DFT results

F-doped 2H-MoS2 (P63/mmc) with 1% of S sites substituted (3.7×10²⁰ cm⁻³), bulk layered material, dopants in the neutral charge state, periodically repeated, pristine-host r2SCAN+rVV10 cell, Cs (m) point symmetry at the dopant site, without SOC
functional: TASK on r2SCAN+rVV10 geometries
remark: not checked against measurements; another form is close in energy, and other methods may prefer it
computed mean energy of the second-lowest majority-spin impurity band in the gap (above the valence band edge): 1.17 eV
computed bottom of the second-lowest majority-spin impurity band in the gap (above the valence band edge): 1.08 eV
computed top of the second-lowest majority-spin impurity band in the gap (above the valence band edge): 1.22 eV
filling of the second-lowest majority-spin impurity band in the gap: 0.0 %
share on F of the second-lowest majority-spin impurity band in the gap: 3 %
share on F's neighbors of the second-lowest majority-spin impurity band in the gap: 47 %

F-43m phase of AlSb with O-for-Sb substitution at 6.25% of the Sb positions (doping level 1.1×10²¹ cm⁻³), q = 0 dopants in a periodic supercell, undoped-host r2SCAN+rVV10 lattice parameters, 3m site symmetry, scalar-relativistic
functional: HSE06 on r2SCAN geometries
remark: not checked against measurements
computed mean energy of the second-lowest majority-spin impurity band in the gap (above the valence band edge): 1.67 eV
computed bottom of the second-lowest majority-spin impurity band in the gap (above the valence band edge): 1.57 eV
computed top of the second-lowest majority-spin impurity band in the gap (above the valence band edge): 1.82 eV
filling of the second-lowest majority-spin impurity band in the gap: 0.0 %
share on O of the second-lowest majority-spin impurity band in the gap: 4 %
share on O's neighbors of the second-lowest majority-spin impurity band in the gap: 29 %

c-BN:Si (F-43m) with Si_N on 1.56% of N sites, 1.3×10²¹ cm⁻³, periodic dopant array, charge state q = 0, cell fixed to the undoped r2SCAN lattice, local symmetry 3m, no SOC
functional: r2SCAN meta-GGA
remark: not checked against measurements; another form is close in energy, and other methods may prefer it
computed mean energy of the second-lowest majority-spin impurity band in the gap (above the valence band edge): 1.59 eV
computed bottom of the second-lowest majority-spin impurity band in the gap (above the valence band edge): 1.45 eV
computed top of the second-lowest majority-spin impurity band in the gap (above the valence band edge): 1.78 eV
filling of the second-lowest majority-spin impurity band in the gap: 100 %
share on Si of the second-lowest majority-spin impurity band in the gap: 26 %
share on Si's neighbors of the second-lowest majority-spin impurity band in the gap: 31 %

InGaZnO4 (R3m) with Mn on 11.1% of the Zn sites (1.4×10²¹ cm⁻³), crystal with Ga and Zn in separate layers, periodic array of neutral dopants, at the undoped r2SCAN lattice, no spin-orbit coupling
functional: r2SCAN meta-GGA
remark: not checked against measurements; the valence band edge is ill-defined
computed mean energy of the second-lowest majority-spin impurity band in the gap (above the valence band edge): 1.20 eV
computed bottom of the second-lowest majority-spin impurity band in the gap (above the valence band edge): 1.13 eV
computed top of the second-lowest majority-spin impurity band in the gap (above the valence band edge): 1.25 eV
filling of the second-lowest majority-spin impurity band in the gap: 100 %
share on Mn of the second-lowest majority-spin impurity band in the gap: 68 %
share on Mn's neighbors of the second-lowest majority-spin impurity band in the gap: 22 %